Computed values

Within r2SCAN (Freysoldt), three-coordinated vacancy in the polar phase of HfO2 (Δμ(O) = −4.13 eV) is found to have an E_rel (first electron) of 1.04 eV, an optical trap energy of the first electron of 3.27 eV, an effective U of 0.528 eV and an Eb of 0.000 eV.